{"compound": "isolated Ru adatom on Cu(111) with 25% Bi in the top layer", "method": "PBEsol", "remark": "not checked against measurements; the adatom is metastable, as it's lower once it enters or rearranges the surface; functionals disagree on its spin; the added element's arrangement is assumed", "adatom migration barrier for hopping in the most favorable direction [eV]": 0.641, "activation barrier for atomic exchange between the adatom and the surface layer [eV]": 1.018}
{"compound": "single adsorbed Ru atom on Ru(0001) surface-alloyed with Bi to 25% of the top layer", "method": "r²SCAN+rVV10", "remark": "not checked against measurements; the program warned about an electronic state; the slab's magnetism may be an artefact; the clean slab's structure differs between functionals; the added element's arrangement is assumed", "adatom migration barrier for hopping in the most favorable direction [eV]": 0.941, "activation barrier for atomic exchange between the adatom and the surface layer [eV]": 0.653}